{"formula": "C16H22Se8", "sg": "P-1, no. 2", "xc": "TASK", "calculated direct band gap [eV]": 0.449}
{"formula": "Sc2CoRh3Sn2", "sg": "Fmmm, no. 69", "xc": "optB88-vdW", "average DOS within approximately ±0.2 eV of the Fermi level [states/eV per atom]": 0.639}
{"formula": "ordered GaAs0.25Sb0.75", "sg": "I-42m, no. 121", "xc": "DFT-PBEsol", "Voigt–Reuss–Hill shear modulus [GPa]": 32.73, "VRH-averaged elastic modulus E [GPa]": 82.24, "single-crystal elastic constant C11 [GPa]": 87.24, "single-crystal elastic constant C12 [GPa]": 40.72, "single-crystal elastic constant C13 [GPa]": 40.89, "single-crystal elastic constant C33 [GPa]": 86.71}
{"formula": "AuIn2BiSe2", "sg": "I-4m2, no. 119", "xc": "DFT-PBEsol", "remark": "without LO-TO splitting", "ω_max(Γ) [1/cm]": 183}
{"formula": "W2MoVTe8", "sg": "P3m1, no. 156", "case": "(0001) biaxial strain, ε = +1.5%", "xc": "PBEsol+DMFT", "calculated energy gap [eV]": 0.00}
{"formula": "Zr3Ir2RhGa3", "sg": "P-62m, no. 189", "xc": "DFT-PBEsol", "average DOS within approximately ±0.2 eV of the Fermi level [states/eV per atom]": 0.526}
{"formula": "BeCu2TiSe4", "sg": "I-42m, no. 121", "xc": "DFT-r2SCAN", "heat of formation [eV per atom]": -0.72}
{"formula": "WNi7", "sg": "P-6m2, no. 187", "xc": "DFT-HSE06", "remark": "doubtful: a missing or small moment may come from starting with too little spin, or none", "Voigt–Reuss–Hill shear modulus [GPa]": 86.44, "VRH-averaged elastic modulus E [GPa]": 231.5, "single-crystal elastic constant C11 [GPa]": 372.2, "single-crystal elastic constant C12 [GPa]": 191.8, "single-crystal elastic constant C13 [GPa]": 151.6, "single-crystal elastic constant C33 [GPa]": 425.2}
{"formula": "InGa3N2As2", "sg": "R3m, no. 160", "xc": "WC", "remark": "doubtful: it includes the strain energy of another functional's geometry", "heat of formation [eV per atom]": -0.05}
{"formula": "K2ZrTiO6", "sg": "Cm, no. 8", "case": "+1.6% [100] uniaxial strain, lateral dimensions fixed", "xc": "DD-r2SCANH", "calculated direct band gap [eV]": 5.068}
{"formula": "NbW5Mo6", "sg": "Immm, no. 71", "xc": "PET-OMat-S (machine-learned potential)", "heat of formation [eV per atom]": -0.05}
{"formula": "FeTaNbO6", "sg": "Cm", "case": "spins 120° spiral", "xc": "PBEsol+U", "highest spin moment of any atom [μ_B]": 3.339, "energy relative to the FM-initialized state [meV per Fe atom]": 2.766}